DFT results

With PBE0, we obtain for HgSSe₂TeZn₃ (Pmm2, no. 25) (remark: doubtful: it includes the strain energy of another functional's geometry) an enthalpy of mixing ΔH_mix from the Pmm2 end members Hg₄SSe₂Te and Zn₄SSe₂Te of 10.98 meV atom⁻¹.
Calculations on Hg₂SSe₂TeZn₂ (Pmm2, no. 25) with PBE0 (remark: doubtful: it includes the strain energy of another functional's geometry) yield an enthalpy of mixing ΔH_mix from the Pmm2 end members Hg₄SSe₂Te and Zn₄SSe₂Te of 14.87 meV atom⁻¹.